Calculations on CaMoO4 (space group F-43m, No. 216) with DFT (r2SCAN) yield an incompressibility of 41 GPa. When CaMoO4 (I41/a) is measured, the bulk modulus is 80 GPa.